Simulation summary

Formula; Symmetry; Case; Functional; Result
Au2Ag; Immm; (010) slab, film 8.2 angstroms in thickness; DFT-PBEsol; "average distance from each atom to its closest neighbor 2.842 Å; film thickness measured between the outermost atomic centers 6.063 Å; shortest interatomic distance 2.823 Å"
Cr3Fe2; C2/m; -; PET-OMat-S (machine-learned potential); bulk modulus 157 GPa